Calculated properties

At the HSE06 level, Cu3AgZn2Si2Te8 (space group C2) (+1% biaxial strain in the (010) plane) shows a photon energy at which the absorption coefficient reaches 10 μm⁻¹ of 1.824 eV, a spectral reflectance at 589 nm of 32.55 %, a 589 nm refractive index of 3.449, an extinction coefficient k at 589 nm of 0.813, a 193 nm refractive index of 1.987 and an extinction coefficient k at 193 nm of 2.227.
At the EAM (force field) level, L12 PdCu3 (space group Pm-3m) shows a Hill shear modulus of 31.62 GPa, an isotropic Young's modulus in the Voigt–Reuss–Hill (VRH) scheme of 87.39 GPa, an elastic stiffness coefficient c11 of 140.6 GPa, an elastic stiffness coefficient c12 of 114.7 GPa, an elastic stiffness coefficient c44 of 56.52 GPa and a Poisson's ratio (Hill) of 0.382.